Compound & Space group & Case & Functional & Result & lab value \\
\hline
delta-Al3Ni2 & - & iron atom occupying a nickel lattice site, 1 out of 18 & r2SCAN & cell length a 4.004 Å; c 4.873 Å; average bond length at the dopant site (11 nearest neighbors) 2.510 Å; volume change per atom 0.072 % & - \\
trigonal Hf3Ta2S5Se5 & P3m1, trigonal & - & r2SCAN+D3(BJ) & cell length a 3.585 Å; c 30.28 Å & - \\
monoclinic In6Al2N5P3 & Cm, monoclinic & - & r2SCAN & cell length a 13.66 Å; b 3.705 Å; c 12.77 Å & - \\
orthorhombic LaPd2Ge & Pnma, orthorhombic & copper atom occupying a palladium lattice site, 1 out of 16 & r2SCAN & cell length a 7.777 Å; b 6.944 Å; c 5.873 Å; average bond length at the dopant site (4 nearest neighbors) 2.585 Å; volume change per atom -0.277 % & - \\
Sn2S3 & C2/m & - & r2SCAN+rVV10 & cell length a 6.682 Å; b 3.861 Å; c 9.214 Å; calculated density 4.808 g/cc; mean distance to the closest neighbouring atom 2.644 Å; average nearest-neighbor distance around S (CN = 3) 2.671 Å & Sn2S3 (ottemannite, Pnma): density 4.806 g/cm³ (calculated from X-ray cell) \\
Fe5Co3 & R-3m & Mn substituting for Fe (next to 8 Fe), 1 in 20 & r2SCAN & cell length a 4.018 Å; c 19.70 Å; average bond length at the dopant site (8 nearest neighbors) 2.500 Å; volume change per atom 0.702 % & - \\
rhombohedral ZnIn2TiO6 & R3, rhombohedral & selenium atom occupying an oxygen lattice site (3-fold site), 1 out of 24 & r2SCAN & cell length a 5.396 Å; c 14.91 Å; mean dopant–nearest-neighbour distance 2.461 Å; volume change per atom 7.730 % & - \\
cubic Mg3VO4 & Pm-3m, cubic & chromium atom occupying a vanadium lattice site, 1 out of 4 & r2SCAN & cell length a 4.238 Å; average bond length at the dopant site (6 nearest neighbors) 2.127 Å; volume change per atom 0.422 % & - \\
Mg3La3AuIn2 & P31m & - & r2SCAN & cell length a 7.802 Å; c 4.727 Å & - \\
Cu2ZrF8 & I422 & - & HSE06 & cell length a 5.494 Å; c 9.796 Å; calculated density 4.160 g/cc; mean distance to the closest neighbouring atom 1.914 Å; shortest interatomic distance 1.895 Å & - \\
cubic CoNiZnGe & F-43m, cubic & - & r2SCAN & cell length a 5.743 Å & - \\
hexagonal Nb3Te4 & P6_3/m, hexagonal & bromine atom occupying a tellurium lattice site (6-fold site), 1 out of 16 & r2SCAN & cell length a 10.84 Å; c 3.648 Å; average bond length at the dopant site (6 nearest neighbors) 2.998 Å; volume change per atom 0.198 % & - \\